With HSE06, we obtain for a neutral Ca monovacancy (site 2 of 2) in tetragonal PdYCa$_{2}$Sr (P4/mmm, tetragonal) (calculated in a cell of 30 atoms) a DOS within ~0.4 eV of E$_{F}$ of 0.758 states/eV per atom.
With HSE06, we obtain for SnGe2Si3N8 (Cc) a computed band gap E$_{g}$ of 4.3 eV.
With r²SCAN, we obtain for the (110) facet of tetragonal MnTa$_{4}$ (I4/m, tetragonal) (15.3 Å thin film) a work function Φ of 4.1 eV.
With r2SCAN+D3(BJ)-ATM, we obtain for Sn substituting for Al in Ca2MgAl3 (R-3m) (1 in 24) a DOS within ~0.4 eV of E$_{F}$ of 0.489 states/eV per atom.